Task: estimate the PBEsol result for ZrHfCN (R3m, no. 160).
Answer: volume 12.0 Å³/atom

Task: estimate the PBEsol result for Al8As7Sb (Pm) (-2.4% uniaxial strain along [010]).
Answer: volume 23.4 Å³/atom